Computed values

crystal	symmetry	case	functional	remark	displacement of the C atom from the nearest ideal Au lattice site [Å]
monoclinic AuAl	P21/m	rearranged defect that replaces one Au with C, unit cell angle β = 92°	r2SCAN	another form may be the real one	1.20